DFT results

| crystal | space group | case | measured | functional | remark | result |
|---|---|---|---|---|---|---|
| ScLaGe(100) slab | #139 | thickness t = 4.3 Å | - | r²SCAN | - | avg. NN distance r_NN 2.837 Å; slab thickness between the outermost nuclei 2.952 Å; smallest interatomic separation 2.695 Å |
| PtSTe | #156 | Cl_Te, substitution level 1/9 | - | PET-MAD-S 1.6 (machine-learned potential) | doubtful: it relaxed to a cell whose proportions differ from the given one's by over 8% | substitution energy E_sub 0.3 eV |
| MnP-type nickel monosilicide(110) slab | #62 | thickness t = 7.0 Å | - | vdW-DF2 | - | N(E) within ~0.2 eV of E_F 0.392 states/eV per atom |
| WMo3Si8(010) slab | #71 | thickness t = 3.9 Å | - | GGA-PBEsol | - | N(E) within ~0.2 eV of E_F 1.164 states/eV per atom |
| In3Ga2AlP6 | P3m1 | neutral Al-on-In antisite (site 3 of 3), 36-atom cell | - | GGA-PBEsol | - | average outward breathing displacement of the defect's nearest neighbours -0.135 Å; maximum host-atom displacement Δr_max 0.151 Å |
| caustic soda | #57 | neutral V_O, periodic cell with 24 atoms | - | optB88-vdW | - | computed largest spacing between adjacent energy levels near the Fermi level 3.949 eV; computed E_LUMO − E_HOMO 3.949 eV |
| WTa4C5(010) slab | #71 | thickness t = 4.4 Å | - | GGA-PBE | - | E_vac − E_F 3.6 eV |
| boron nitride | #187 | sheet, number of layers: 3 | - | GGA-PBE | - | ionization energy 5.8 eV |
| ditantalum pentoxide(010) slab | #59 | thickness t = 19.7 Å | Ta2O5 (phase not stated): electron affinity 3.2 eV | r²SCAN | - | EA 4.3 eV |
| B2AlP2Sb | #156 | - | - | PBE+D3(BJ) | - | computed largest spacing between adjacent energy levels near the Fermi level 0.498 eV; computed E_LUMO − E_HOMO 0.498 eV |
| GaTlTeS | #160 | - | - | PBE+D3(BJ) | doubtful | ⟨v_F⟩ 3.789 10⁵ m/s |
| MoWSe3S | #156 | - | - | rev-vdW-DF2 | - | computed largest spacing between adjacent energy levels near the Fermi level 0.737 eV; computed E_LUMO − E_HOMO 0.737 eV |